Crystal, Symmetry, Case, Method, Remark, Result
Mo10CuNiAl4, I-42m, -, SevenNet-0 (machine-learned potential), -, V/N 15.1 Å³ per atom
Ag4InGaB2S8, C2, -, AM05, -, electron effective mass 0.19 m_0
Zr2Pt6B, Fm-3m, -, HSE06, -, calculated bandgap 0.00 eV
21R-SiC, R3m, "ε_[1-100] = -1%, uniaxial", PET-MAD-S 1.6 (machine-learned potential), -, elastic strain energy 1.380 meV per atom; stress along the uniaxial loading direction (positive for tension) -4.289 GPa
CaEuMg4Cu4, P-1, -, GGA-PBEsol, -, magnetization M 0.71 μB per atom
Mg2CdZnSe4, Cm, -, r2SCANh, -, calculated lowest direct band-gap energy E_dir 2.587 eV
Ca3ZnO4, Amm2, -, GGA-PBEsol, doubtful: two programs disagree under PBEsol, ΔE_f -2.49 eV per atom
KAuSe2O8, P-1, -, GGA-PBEsol, -, Debye temperature Θ_D from the average sound velocity 145.5 K
CrPtAl, P6_3/mmc, -, LDA, not the ground state; doubtful: it includes the strain energy of another functional's geometry, ΔE_f -0.33 eV per atom
AgAlSe2O8, C2/m, at 6 gigapascals, HSE06, -, V/N 12.0 Å³ per atom
Cs2MoBr5I, I4mm, under biaxial strain of -0.75% in the (001) plane, GGA-PBEsol, -, unit-cell edge length a 7.617 Å; c lattice constant 10.64 Å; mass density 4.779 g/cc; mean distance to the closest neighbouring atom 2.833 Å; smallest first-neighbour distance of cesium 3.782 Å; distance from cesium to the furthest atom in its first coordination sphere 3.810 Å
CClP, I4mm, at 1.5 gigapascals, r2SCAN+D3(BJ), doubtful, directionally averaged hole effective mass (harmonic mean) 0.989 m_0